* SrInCuS₃ [No. 63]: DFT-r2SCAN bulk modulus 60 GPa
* Zr₂Al [No. 139]: DFT-PBEsol energy of formation -0.30 eV/atom
* ordered Sn₀.₅Ge₀.₂₅Si₀.₂₅ [No. 25], (001) in-plane biaxial strain of +1.5%: DFT-PBEsol volume 28.1 Å³/atom
* PdSe₂F [No. 20]: DFT-PBEsol lowest optical phonon at the zone centre (negative if imaginary) 55.34 cm⁻¹